Computed values

crystal  space group  system  functional  result  expt.
ordered Cd0.5Hg0.5Se  P3m1, no. 156  biaxially strained by +0.5% in the (0001) plane  r²SCAN  strain perpendicular to the (0001) plane -0.446 %  -
NbWGeSi3  Cm, no. 8  -  r²SCAN  minimum distance from Nb to its nearest neighbors 2.675 angstrom; longest center-to-vertex distance in the Nb coordination polyhedron 2.721 angstrom  -
cubic SrTiO3  Pm-3m, no. 221  optimized from Pm-3m input geometry  GW (G0W0@PBE)  theoretical minimum vertical band gap 3.734 eV  smallest direct gap 3.75 eV (cubic perovskite, Γ-Γ)
3R-MoS2  -  sheared by +1.5% between the [0001] and [11-20] axes  HSE06@PBE  theoretical energy gap 1.24 eV  -